Relaxed structures from a DFT study of these cases:
- an O vacancy with added H near the interface of amorphous ZrO2 on amorphous SiO2
- an O vacancy near the interface of amorphous ZrO2 on amorphous SiO2

They can include metastable forms and reference structures, such as a clean host or a free molecule. Learned potentials proposed many of the starting structures, and made any amorphous part.

A periodic cell (HO149Si35Zr40, charge +3), relaxed in r2SCAN:
225
Lattice="11 0 0 0 11 0 0 0 24.5741" pbc="T T T"
Si 8.001 2.346 0.186
O 7.041 3.699 0.187
Zr 3.262 10.742 0.202
O 0.673 8.646 0.394
O 1.221 3.257 0.513
O 7.047 1.221 0.944
Zr 4.34 7.554 0.885
O 9.321 2.784 1.051
Zr 10.694 4.666 1.075
O 8.822 5.778 1.154
O 6.26 8.004 1.24
Zr 10.777 10.277 1.239
O 1.583 0.235 1.299
O 9.009 8.662 1.403
Zr 7.26 10.021 1.5
O 3.986 0.811 1.842
Zr 2.279 2.126 2.029
O 3.31 9.148 1.982
O 9.078 0.111 2.051
O 0.611 5.965 2.332
O 4.206 3.28 2.456
O 3.462 6.597 2.495
Zr 5.697 1.893 2.627
Zr 7.831 4.941 2.702
O 0.265 1.69 2.989
O 7.411 2.966 2.993
O 0.243 9.068 2.954
O 5.822 10.722 2.952
Zr 9.289 1.905 3.122
O 9.77 4.192 3.149
Zr 1.744 7.649 3.251
O 1.786 3.658 3.4
O 7.585 9.156 3.377
O 5.923 5.346 3.486
Zr 9.383 8.269 3.468
Zr 3.733 10.42 3.532
Zr 3.856 4.93 3.673
O 2.645 1.062 3.919
O 8.244 6.515 3.961
Zr 0.297 5.055 4.351
O 8.262 0.602 4.475
O 5.518 1.612 4.622
O 10.94 7.152 4.57
O 2.832 8.723 4.605
O 2.181 5.982 4.684
Zr 1.147 2.068 4.944
Zr 6.718 10.166 4.901
O 9.943 2.402 5.263
Zr 6.593 6.217 5.337
O 9.241 9.012 5.435
O 4.67 10.262 5.362
O 0.285 0.196 5.508
O 3.831 3.749 5.463
O 6.153 8.232 5.511
O 4.516 6.242 5.576
O 7.305 4.371 5.749
O 1.19 3.894 5.869
O 10.008 5.291 5.975
Zr 9.309 0.425 6.191
Zr 4.428 1.929 6.228
Zr 4.216 8.303 6.222
Zr 10 7.383 6.42
O 2.412 1.386 6.508
Zr 8.888 3.696 6.588
Zr 2.737 5.096 6.661
O 7.404 10.66 6.797
O 8.038 6.828 6.974
Zr 1.321 10.685 7.146
O 0.417 8.57 7.213
O 8.51 1.851 7.454
O 2.795 9.376 7.468
O 5.858 2.775 7.591
O 4.835 0.551 7.771
O 0.992 5.895 7.759
O 3.354 6.843 7.755
O 10.503 0.003 7.988
O 5.13 8.778 8.134
O 3.339 3.783 8.23
Zr 6.845 0.883 8.338
O 5.771 5.744 8.325
O 0.589 3.166 8.414
O 8.94 4.443 8.547
Zr 1.64 7.713 8.612
Zr 7.809 6.213 8.853
O 2.213 0.439 8.988
Zr 5.268 3.849 9.145
Zr 3.938 10.27 9.14
O 9.801 6.826 9.218
Zr 10.946 4.816 9.252
Zr 2.108 2.432 9.437
Zr 4.872 7.32 9.466
O 8.284 10.816 9.561
O 7.052 7.83 9.77
O 3.146 8.407 9.863
O 0.458 9.069 9.902
O 6.782 2.379 10.032
Zr 10.288 10.743 9.954
O 5.852 10.839 9.976
O 4.133 2.474 10.335
O 1.086 6.419 10.338
O 0.221 1.42 10.547
O 6.762 4.963 10.46
O 3.922 5.591 10.729
O 1.433 3.92 10.805
Zr 7.284 9.522 10.902
O 9.868 4.036 11.01
Zr 10.42 7.637 11.009
Zr 7.914 3.601 11.19
O 5.203 8.479 11.274
O 9.318 9.338 11.31
O 3.823 10.7 11.347
Zr 5.311 1.313 11.539
H 4.564 5.552 11.456
O 8.864 6.536 11.849
Zr 1.997 5.554 12.049
Zr 0.081 2.697 12.105
O 7.145 0.209 12.232
Si 4.196 9.365 12.208
O 9.255 1.862 12.59
O 1.841 1.998 12.607
O 6.86 2.648 12.699
O 0.605 7.025 12.705
O 7.26 8.254 12.99
O 2.93 8.695 12.966
Si 7.814 1.37 13.165
O 4.351 1.535 13.217
Si 8.339 7.041 13.277
O 0.785 4.327 13.436
O 3.322 5.981 13.444
O 5.194 9.792 13.454
Si 2.825 1.431 13.727
O 2.251 10.951 14.024
O 9.548 7.754 14.096
O 7.679 5.859 14.161
Si 0.123 7.441 14.238
Si 6.187 8.736 14.178
Si 2.352 9.399 14.343
O 5.377 7.392 14.529
O 0.896 8.772 14.648
O 7.766 0.977 14.701
O 9.552 4.218 14.737
Si 4.323 6.152 14.712
Si 0.136 4.606 14.938
O 5.046 4.708 14.863
O 2.703 2.258 15.103
O 0.386 6.187 15.204
O 7.13 9.455 15.276
Si 8.247 4.947 15.403
O 3.278 9.168 15.631
Si 7.794 10.841 15.864
O 7.167 3.896 15.976
O 3.589 6.427 16.13
O 0.615 3.803 16.224
Si 5.552 3.912 16.198
O 4.969 2.415 16.365
O 9.316 10.792 16.412
Si 3.421 1.967 16.53
O 8.743 5.91 16.593
O 3.246 0.43 16.934
O 6.909 0.266 17.131
O 0.377 1.299 17.09
Si 3.452 9.855 17.09
Si 0.952 2.791 17.455
O 4.977 4.692 17.507
O 2.558 2.802 17.614
Si 4.345 6.191 17.558
O 4.946 9.64 17.587
Si 10.059 0.535 17.667
O 5.658 7.118 17.712
Si 8.973 5.774 18.195
O 2.515 9.126 18.176
Si 6.247 10.29 18.23
O 9.178 1.684 18.427
O 8.87 4.232 18.62
O 10.356 6.494 18.592
O 7.174 9.017 18.631
O 3.304 6.59 18.719
O 0.264 3.237 18.848
O 10.357 10.432 18.803
Si 6.624 7.52 18.943
O 7.845 6.516 19.031
Si 9.699 3.004 19.23
Si 2.672 7.978 19.315
O 5.946 0.145 19.554
O 1.228 7.7 19.886
Si 10.725 7.197 20.002
Si 9.826 10.101 20.301
O 5.908 7.353 20.374
O 9.827 8.49 20.419
O 3.597 8.482 20.565
O 8.349 10.679 20.628
Si 6.92 0.408 20.81
O 9.507 2.883 20.84
O 7.078 1.999 20.98
O 10.579 6.083 21.184
O 10.834 10.841 21.341
Si 4.684 7.594 21.384
Si 8.208 2.801 21.803
O 3.965 6.228 21.874
O 6.171 10.85 22.129
O 7.679 4.267 22.232
O 0.961 1.85 22.741
Si 10.76 6.528 22.73
O 1.101 7.492 22.681
O 5.338 8.395 22.659
Si 0.382 0.319 22.769
O 2.557 4.081 22.907
O 5.139 4.158 22.996
Si 3.825 5.113 23.056
O 1.681 10.275 23.104
O 8.431 2.015 23.228
O 9.477 7.379 23.197
Si 6.08 9.716 23.24
Si 6.626 4.593 23.424
Si 1.946 2.777 23.649
Si 1.569 8.663 23.651
O 10.928 5.333 23.816
O 6.705 6.132 23.83
O 7.509 9.388 23.949
O 10.391 0.058 23.997
O 3.135 8.636 24.087
O 3.066 1.77 24.28
O 3.811 5.916 24.459
Zr 8.084 7.398 24.533
O 5.255 10.243 24.555

A periodic cell (HO149Si35Zr40, charge +2, net moment 1 μB), relaxed in r2SCAN:
225
Lattice="11 0 0 0 11 0 0 0 24.5741" pbc="T T T"
Zr 8.014 7.333 0.025
Zr 3.256 10.77 0.122
Si 7.956 2.305 0.182
O 6.962 3.619 0.201
O 0.595 8.669 0.381
O 1.179 3.251 0.495
Zr 4.303 7.571 0.809
O 7.025 1.165 0.936
O 9.298 2.741 1.009
Zr 10.625 4.634 1.064
O 1.603 0.22 1.222
O 6.219 8.026 1.223
O 8.742 5.736 1.259
Zr 10.78 10.315 1.276
O 8.973 8.616 1.399
Zr 7.241 9.998 1.488
O 3.991 0.806 1.776
O 3.307 9.133 1.93
O 9.041 0.069 2.04
Zr 2.268 2.101 1.985
O 0.6 5.92 2.287
O 4.195 3.273 2.438
O 3.466 6.593 2.439
Zr 5.677 1.866 2.619
O 0.244 1.546 2.9
Zr 7.84 4.902 2.899
O 0.23 9.052 2.937
O 5.809 10.695 2.936
O 7.399 2.909 2.956
Zr 9.286 1.859 3.094
O 9.801 4.121 3.143
Zr 1.722 7.617 3.205
O 1.712 3.566 3.36
Zr 9.369 8.233 3.45
O 7.576 9.129 3.367
O 5.921 5.373 3.503
Zr 3.741 10.379 3.487
Zr 3.908 4.945 3.634
O 2.622 0.998 3.828
O 8.277 6.536 4.08
Zr 0.35 5.001 4.312
O 8.258 0.55 4.447
O 10.959 7.114 4.535
O 2.806 8.689 4.541
O 5.47 1.56 4.615
O 2.216 5.941 4.633
Zr 1.165 1.985 4.901
Zr 6.709 10.101 4.906
O 10.025 2.322 5.166
O 4.671 10.159 5.323
O 3.84 3.71 5.367
O 7.497 4.293 5.393
O 6.156 8.137 5.424
O 9.252 8.984 5.421
O 0.36 0.101 5.503
Zr 6.616 6.154 5.478
O 4.533 6.146 5.607
O 1.229 3.823 5.828
O 10.077 5.235 5.934
Zr 9.37 0.261 6.09
Zr 4.187 8.199 6.13
Zr 4.45 1.972 6.25
O 2.46 1.311 6.448
Zr 9.972 7.295 6.39
Zr 8.961 3.619 6.473
Zr 2.753 4.999 6.643
O 7.472 10.511 6.794
O 8.04 6.656 7.019
O 8.516 1.762 7.193
O 0.369 8.519 7.183
Zr 1.395 10.654 7.184
O 2.814 9.27 7.448
O 5.994 2.782 7.474
O 1.01 5.825 7.715
O 3.334 6.759 7.732
O 4.904 0.562 7.777
O 5.137 8.603 7.951
O 10.524 10.998 7.976
O 3.421 3.62 8.094
Zr 6.954 0.902 8.242
O 0.632 3.05 8.346
O 5.828 5.609 8.275
O 9.023 4.241 8.46
Zr 1.61 7.654 8.531
O 2.357 0.323 8.973
Zr 7.822 5.958 8.971
Zr 4.176 10.105 9.005
Zr 5.309 3.716 9.117
Zr 0.046 4.708 9.24
O 9.799 6.716 9.15
Zr 4.861 7.186 9.392
Zr 2.111 2.31 9.455
O 6.366 10.38 9.592
O 8.663 1.124 9.724
O 6.376 2.102 9.927
O 0.435 9.104 9.887
Zr 10.332 10.93 9.938
O 6.89 7.51 9.951
O 3.059 8.278 9.951
O 7.009 4.495 10.226
O 1.11 6.503 10.292
O 4.021 2.577 10.474
H 3.121 4.893 10.502
O 0.492 1.352 10.619
O 1.443 3.9 10.64
O 3.79 5.604 10.602
Zr 8.231 2.898 10.694
O 9.898 4.006 10.931
Zr 10.381 7.652 10.856
O 9.083 9.388 10.86
Zr 7.111 9.26 11.008
O 4.332 10.599 11.266
Zr 5.247 1.487 11.687
O 4.78 8.014 11.673
O 8.833 6.637 11.785
Zr 2.646 7.033 11.753
Zr 0.271 2.899 12.11
O 7.111 0.073 12.191
O 9.338 1.744 12.393
Si 4.277 9.392 12.354
O 6.97 2.513 12.463
O 2.05 2.158 12.574
O 0.651 7.289 12.598
O 2.769 9.033 12.91
Si 7.906 1.253 13.018
O 7.181 8.177 13.055
Si 8.326 6.99 13.255
O 4.347 1.425 13.424
O 3.259 6.407 13.543
O 5.205 9.735 13.63
Si 2.781 1.56 13.842
O 0.439 3.933 13.768
O 9.519 7.772 14.026
O 2.013 0.14 14.126
Si 0.098 7.46 14.148
O 7.716 5.813 14.16
Si 6.237 8.695 14.335
Si 2.158 9.588 14.394
O 7.869 0.953 14.586
O 0.79 8.813 14.679
Si 4.214 6.296 14.841
O 5.444 7.398 14.827
O 4.784 4.777 14.953
O 0.309 6.173 15.071
O 2.64 2.363 15.23
Si -0.001 4.569 15.165
O 9.422 4.191 15.258
O 7.275 9.459 15.299
Si 8.101 5.043 15.553
O 3.151 9.281 15.604
Si 7.908 10.889 15.811
O 6.96 4.042 16.076
Si 5.363 4.005 16.277
O 3.47 6.578 16.26
O 9.424 10.887 16.372
O 4.888 2.474 16.476
O 0.652 4.044 16.528
Si 3.346 2.021 16.655
O 8.443 6.141 16.691
O 3.176 0.474 17.022
O 7.03 0.322 17.086
Si 3.473 9.908 17.069
O 0.383 1.436 17.171
O 5.04 9.736 17.286
Si 0.938 2.909 17.641
O 4.796 4.761 17.6
Si 10.061 0.638 17.677
Si 4.19 6.26 17.685
O 2.543 2.835 17.796
O 5.491 7.188 17.897
Si 6.274 10.331 18.109
Si 8.836 5.892 18.247
O 2.683 9.156 18.244
O 9.129 1.77 18.398
O 8.857 4.323 18.576
O 10.221 6.639 18.589
O 7.144 9.04 18.583
O 10.315 10.514 18.809
O 3.148 6.595 18.867
O 0.21 3.263 19.041
Si 6.55 7.595 19.036
Si 9.608 3.075 19.25
O 7.716 6.526 19.19
O 5.862 0.153 19.432
Si 2.604 8.036 19.413
O 1.091 7.907 19.85
Si 10.621 7.309 20.006
Si 9.733 10.18 20.289
O 9.694 8.573 20.439
O 5.871 7.584 20.489
O 8.253 10.769 20.543
Si 6.779 0.38 20.747
O 3.47 8.48 20.724
O 9.292 2.914 20.827
O 6.861 1.961 21.035
O 10.518 6.155 21.153
O 10.704 10.908 21.357
Si 4.61 7.599 21.478
Si 8.02 2.78 21.809
O 3.965 6.16 21.831
O 6.055 10.651 21.996
O 7.498 4.243 22.25
O 0.867 1.871 22.728
Si 10.669 6.534 22.728
O 1.006 7.506 22.685
Si 0.286 0.344 22.783
O 5.246 8.286 22.831
O 2.444 4.093 22.851
Si 3.721 5.1 23.049
O 5.004 4.11 23.099
O 1.585 10.291 23.057
O 8.332 1.982 23.205
O 9.359 7.334 23.2
Si 6.052 9.65 23.238
Si 6.5 4.545 23.496
Si 1.872 2.786 23.618
Si 1.481 8.696 23.637
O 10.832 5.318 23.793
O 6.589 6.074 23.936
O 7.487 9.348 23.924
O 10.328 0.086 24.032
O 3.052 8.68 24.05
O 3.025 1.788 24.202
O 3.642 5.957 24.408
O 5.242 10.264 24.516

A periodic cell (HO149Si35Zr40, charge +3), relaxed in r2SCAN:
225
Lattice="11 0 0 0 11 0 0 0 24.5741" pbc="T T T"
Zr 3.227 10.727 0.237
Si 7.929 2.303 0.25
O 7.015 3.695 0.306
O 0.606 8.63 0.417
O 1.156 3.25 0.527
Zr 4.28 7.544 0.878
O 6.98 1.195 1.019
O 9.266 2.737 1.084
Zr 10.642 4.665 1.086
O 8.784 5.758 1.127
O 6.189 8.036 1.247
O 1.526 0.204 1.307
Zr 10.722 10.259 1.278
O 8.933 8.624 1.436
Zr 7.183 10.005 1.544
O 3.943 0.789 1.883
Zr 2.21 2.089 2.036
O 3.301 9.161 1.994
O 9.007 0.057 2.099
O 0.523 5.961 2.359
O 4.113 3.252 2.479
O 3.364 6.607 2.478
Zr 7.739 4.888 2.627
Zr 5.606 1.873 2.757
O 0.179 1.633 2.981
O 7.337 2.932 3.05
O 0.161 9.037 2.99
O 5.776 10.728 3.046
Zr 9.218 1.866 3.127
O 9.687 4.179 3.145
Zr 1.668 7.633 3.288
O 1.668 3.621 3.4
O 5.83 5.351 3.393
O 7.5 9.107 3.414
Zr 9.305 8.227 3.502
Zr 3.774 4.934 3.631
Zr 3.678 10.397 3.585
O 2.517 1 3.897
O 8.163 6.462 3.902
Zr 0.213 5.025 4.362
O 8.16 0.561 4.524
O 10.841 7.119 4.633
O 2.751 8.699 4.628
O 5.316 1.634 4.747
O 2.099 5.958 4.663
Zr 1.074 2.039 4.935
Zr 6.671 10.081 4.98
O 9.865 2.385 5.216
Zr 6.529 6.191 5.268
O 3.737 3.788 5.401
O 4.643 10.149 5.388
O 0.2 0.181 5.543
O 9.124 8.965 5.485
O 7.104 4.299 5.636
O 4.451 6.229 5.559
O 6.133 8.169 5.592
O 1.112 3.865 5.886
O 9.904 5.228 5.994
Zr 9.232 0.367 6.198
Zr 4.176 8.254 6.257
Zr 4.323 2.107 6.404
Zr 8.713 3.66 6.428
O 2.353 1.361 6.498
Zr 9.916 7.336 6.497
Zr 2.675 5.079 6.643
O 7.372 10.571 6.929
O 7.935 6.653 6.96
O 0.297 8.654 7.236
Zr 1.259 10.704 7.18
O 8.345 1.854 7.302
O 2.722 9.37 7.479
O 0.846 6.033 7.569
O 5.854 2.797 7.717
O 4.754 0.563 7.827
O 3.245 6.808 7.759
O 10.435 0.091 8.046
O 3.326 3.668 8.097
O 5.014 8.699 8.16
Zr 6.759 0.929 8.343
O 5.636 5.702 8.409
O 0.626 3.233 8.538
O 8.894 4.255 8.483
Zr 1.57 7.766 8.566
Zr 7.646 6.113 8.892
Zr 10.831 4.93 9.016
O 2.123 0.393 9.053
O 9.664 6.845 9.07
Zr 3.94 10.19 9.116
Zr 5.13 3.855 9.321
Zr 1.999 2.348 9.615
Zr 4.694 7.177 9.569
O 8.58 1.072 9.742
O 6.859 7.685 9.826
O 3.043 8.392 9.898
O 0.4 9.108 9.936
O 5.986 10.597 9.903
Zr 10.29 10.942 10.004
O 6.367 2.223 10.167
O 7 4.589 10.219
O 0.962 6.338 10.201
Zr 8.334 3.067 10.323
O 3.939 2.437 10.357
O 3.793 5.536 10.56
O 0.294 1.511 10.806
O 10.002 4.153 10.844
Zr 10.354 7.649 10.89
O 9.074 9.402 10.895
Zr 7.059 9.298 11.083
O 1.682 3.693 11.28
O 5.08 8.325 11.416
O 3.881 10.625 11.391
Zr 5.18 1.302 11.583
O 8.754 6.679 11.745
Zr 2.194 5.602 11.895
O 7.131 0.135 12.156
O 8.775 2.289 12.345
H 2.942 2.73 12.281
Zr 10.892 2.962 12.341
Si 4.154 9.308 12.314
O 0.577 7.061 12.583
O 3.279 1.959 12.775
O 6.183 2.233 13.027
Si 7.581 1.401 13.101
O 7.184 8.219 13.055
O 2.892 8.652 13.059
Si 8.303 7.007 13.242
O 0.865 4.381 13.548
O 3.328 6.007 13.468
O 5.18 9.787 13.531
O 0.689 1.666 13.576
Si 2.219 1.462 13.975
O 9.515 7.771 13.997
O 7.715 5.809 14.136
Si 0.097 7.471 14.114
O 2.493 10.909 14.096
Si 6.174 8.736 14.293
Si 2.301 9.364 14.418
O 7.999 0.923 14.569
O 0.787 8.851 14.556
O 9.625 4.189 14.747
O 5.36 7.405 14.672
Si 4.297 6.138 14.755
O 5.035 4.701 14.899
Si 0.187 4.684 15.019
O 0.352 6.289 15.173
O 2.646 2.282 15.265
O 7.204 9.479 15.285
Si 8.269 4.884 15.372
O 3.106 9.092 15.764
Si 7.931 10.873 15.805
O 7.174 3.832 15.93
Si 5.565 3.908 16.221
O 3.538 6.364 16.174
O 0.649 3.972 16.37
O 9.429 10.815 16.413
O 4.935 2.428 16.451
O 8.732 5.842 16.58
Si 3.393 1.98 16.675
O 3.159 0.439 17.043
O 7.047 0.348 17.064
O 0.389 1.414 17.14
Si 3.473 9.868 17.141
O 5.051 9.787 17.31
O 5.072 4.743 17.535
Si 0.948 2.897 17.563
Si 4.3 6.179 17.605
Si 10.096 0.588 17.693
O 2.558 2.853 17.754
O 5.497 7.245 17.793
Si 6.303 10.367 18.109
Si 8.905 5.765 18.194
O 2.723 9.13 18.341
O 9.177 1.706 18.454
O 10.276 6.5 18.599
O 7.159 9.061 18.569
O 8.8 4.243 18.687
O 3.245 6.502 18.787
O 10.399 10.479 18.826
Si 6.57 7.594 18.946
O 0.218 3.297 18.95
O 7.736 6.526 18.95
Si 9.646 3.023 19.293
O 5.938 0.191 19.442
Si 2.677 7.912 19.406
O 1.171 7.724 19.841
Si 10.675 7.21 19.996
Si 9.802 10.121 20.295
O 5.938 7.476 20.426
O 9.777 8.508 20.398
O 8.318 10.706 20.566
O 3.534 8.358 20.717
Si 6.863 0.378 20.756
O 9.406 2.866 20.895
O 6.976 1.961 21.034
O 10.538 6.099 21.183
O 10.77 10.834 21.384
Si 4.708 7.531 21.464
Si 8.104 2.767 21.856
O 4.076 6.1 21.884
O 6.103 10.696 22.01
O 7.587 4.233 22.309
Si 10.707 6.529 22.737
O 1.037 7.508 22.686
Si 0.319 0.31 22.81
O 0.897 1.839 22.767
O 5.312 8.305 22.781
O 2.513 4.046 22.911
Si 3.796 5.049 23.099
O 1.621 10.272 23.135
O 5.084 4.059 23.157
O 9.404 7.359 23.194
Si 6.045 9.689 23.242
O 8.313 1.976 23.281
Si 6.566 4.557 23.529
Si 1.886 2.761 23.673
Si 1.506 8.665 23.675
O 10.893 5.338 23.822
O 6.624 6.098 23.926
O 10.328 0.052 24.039
O 7.473 9.404 23.969
O 3.073 8.633 24.11
O 2.999 1.759 24.325
O 3.715 5.907 24.464
Zr 8.027 7.401 24.547
O 5.214 10.289 24.516

A periodic cell (HO149Si35Zr40, charge +3), relaxed in r2SCAN:
225
Lattice="11 0 0 0 11 0 0 0 24.5741" pbc="T T T"
Si 7.935 2.305 0.238
O 7.027 3.7 0.28
Zr 3.223 10.72 0.253
O 0.617 8.629 0.42
O 1.16 3.247 0.528
Zr 4.28 7.539 0.891
O 6.979 1.202 1.006
O 9.269 2.733 1.079
Zr 10.639 4.658 1.078
O 8.781 5.766 1.129
O 6.192 8.023 1.238
O 1.517 0.213 1.314
Zr 10.716 10.259 1.272
O 8.939 8.633 1.426
Zr 7.186 10.01 1.539
O 3.939 0.789 1.896
Zr 2.211 2.094 2.049
O 3.3 9.168 1.999
O 9.005 0.066 2.091
O 0.525 5.963 2.34
O 4.117 3.254 2.484
O 3.368 6.609 2.492
Zr 7.743 4.897 2.634
Zr 5.609 1.875 2.753
O 0.173 1.649 2.999
O 7.336 2.938 3.047
O 0.157 9.051 2.986
O 5.784 10.73 3.045
Zr 9.208 1.869 3.132
O 9.688 4.175 3.132
Zr 1.663 7.647 3.286
O 1.678 3.632 3.395
O 5.836 5.33 3.426
O 7.495 9.09 3.396
Zr 9.305 8.222 3.494
Zr 3.771 4.933 3.649
Zr 3.684 10.405 3.594
O 2.515 1.005 3.92
O 8.161 6.453 3.918
Zr 0.214 5.038 4.332
O 8.155 0.554 4.514
O 10.854 7.137 4.61
O 2.745 8.71 4.625
O 5.294 1.637 4.736
O 2.094 5.971 4.67
Zr 1.056 2.04 4.946
Zr 6.689 10.052 4.978
O 9.842 2.388 5.242
Zr 6.53 6.163 5.298
O 3.707 3.785 5.418
O 4.661 10.132 5.381
O 0.17 0.187 5.544
O 9.091 8.932 5.475
O 4.452 6.218 5.556
O 6.145 8.146 5.604
O 7.138 4.29 5.706
O 1.08 3.873 5.866
O 9.906 5.265 5.937
Zr 9.201 0.429 6.214
Zr 4.173 8.236 6.248
Zr 4.3 2.097 6.387
O 2.316 1.37 6.532
Zr 8.77 3.703 6.498
Zr 9.902 7.322 6.482
Zr 2.62 5.082 6.65
O 7.357 10.604 6.922
O 7.955 6.641 7.011
O 0.29 8.621 7.231
Zr 1.221 10.668 7.17
O 8.307 1.894 7.338
O 2.713 9.36 7.461
O 5.777 2.798 7.744
O 0.828 5.965 7.668
O 3.22 6.805 7.744
O 4.722 0.548 7.804
O 10.389 0.068 8.031
O 3.233 3.684 8.111
O 5.002 8.673 8.145
Zr 6.715 0.932 8.356
O 0.463 3.187 8.446
O 5.64 5.71 8.423
O 8.909 4.276 8.55
Zr 1.554 7.745 8.576
Zr 7.676 6.11 8.946
O 2.086 0.362 9.026
Zr 3.922 10.179 9.085
Zr 10.906 4.879 9.239
O 9.693 6.807 9.171
Zr 5.081 3.873 9.345
Zr 1.945 2.354 9.447
Zr 4.697 7.177 9.568
O 8.505 1.048 9.75
O 5.999 10.531 9.824
O 6.861 7.701 9.855
O 3.041 8.393 9.891
O 0.358 9.142 9.922
Zr 10.243 10.947 9.991
O 6.279 2.256 10.238
O 6.952 4.603 10.245
O 3.833 2.411 10.297
Zr 8.266 3.063 10.3
O 1.005 6.442 10.266
O 3.796 5.512 10.555
O 0.268 1.514 10.747
O 1.417 3.877 10.932
O 9.83 4.187 10.949
Zr 10.352 7.697 10.931
O 9.043 9.454 10.97
Zr 7.02 9.326 11.071
O 5.069 8.315 11.436
O 3.89 10.612 11.385
Zr 4.943 1.383 11.66
O 8.753 6.708 11.766
Zr 2.176 5.598 11.891
O 6.906 0.258 12.197
O 8.814 2.194 12.335
Zr 10.921 2.933 12.254
Si 4.14 9.296 12.33
O 0.574 7.08 12.612
O 3.512 1.959 12.879
Si 7.617 1.392 13.109
O 6.292 2.436 13.106
O 7.185 8.232 13.079
O 2.858 8.665 13.058
Si 8.305 7.019 13.261
O 3.371 5.984 13.447
O 0.836 1.737 13.479
O 0.909 4.401 13.455
O 5.147 9.748 13.571
H 6.067 3.176 13.695
Si 2.362 1.504 13.923
O 7.723 5.788 14.129
Si 0.101 7.468 14.144
O 9.512 7.754 14.052
O 2.454 10.923 14.129
Si 6.163 8.712 14.313
Si 2.289 9.38 14.431
O 7.968 0.9 14.581
O 0.784 8.844 14.605
O 9.662 4.181 14.693
Si 4.323 6.093 14.738
O 5.391 7.355 14.691
O 5.077 4.638 14.884
Si 0.236 4.659 14.95
O 0.389 6.257 15.162
O 2.682 2.295 15.275
O 7.188 9.461 15.313
Si 8.319 4.87 15.351
O 3.127 9.084 15.759
Si 7.924 10.847 15.827
O 7.209 3.807 15.895
O 3.561 6.295 16.157
O 0.68 3.929 16.299
Si 5.605 3.897 16.258
O 9.431 10.806 16.408
O 4.968 2.423 16.48
O 8.774 5.81 16.567
Si 3.411 1.977 16.678
O 7.053 0.343 17.082
O 3.176 0.438 17.05
O 0.404 1.396 17.131
Si 3.477 9.864 17.137
O 5.053 9.787 17.326
Si 0.964 2.887 17.526
O 5.128 4.757 17.546
Si 4.31 6.176 17.6
Si 10.109 0.579 17.686
O 2.571 2.853 17.754
O 5.485 7.262 17.79
Si 6.301 10.366 18.129
Si 8.918 5.754 18.186
O 2.713 9.119 18.325
O 9.191 1.703 18.44
O 10.282 6.494 18.601
O 7.158 9.06 18.585
O 8.794 4.237 18.689
O 3.238 6.49 18.765
O 10.403 10.471 18.821
O 0.221 3.315 18.899
O 7.732 6.52 18.903
Si 6.569 7.589 18.942
Si 9.662 3.021 19.276
Si 2.681 7.904 19.392
O 5.94 0.192 19.458
O 1.18 7.715 19.844
Si 10.682 7.205 19.998
Si 9.811 10.118 20.295
O 5.95 7.439 20.423
O 9.784 8.504 20.394
O 8.326 10.704 20.569
O 3.555 8.355 20.687
Si 6.877 0.386 20.764
O 9.44 2.86 20.881
O 7.006 1.971 21.016
O 10.541 6.096 21.183
O 10.786 10.831 21.376
Si 4.715 7.529 21.456
Si 8.136 2.769 21.844
O 4.066 6.111 21.889
O 6.116 10.726 22.027
O 7.619 4.236 22.288
Si 10.711 6.528 22.737
O 1.047 7.5 22.688
Si 0.332 0.305 22.806
O 0.913 1.833 22.767
O 5.316 8.324 22.758
O 2.528 4.042 22.921
O 5.106 4.064 23.122
Si 3.812 5.047 23.1
O 1.632 10.265 23.136
O 9.417 7.37 23.193
Si 6.044 9.7 23.243
O 8.332 1.977 23.27
Si 6.588 4.56 23.501
Si 1.898 2.755 23.679
Si 1.515 8.658 23.678
O 10.888 5.33 23.814
O 6.646 6.104 23.886
O 10.333 0.045 24.026
O 7.472 9.407 23.968
O 3.081 8.623 24.114
O 3.008 1.754 24.334
O 3.748 5.894 24.473
Zr 8.031 7.405 24.539
O 5.211 10.288 24.52
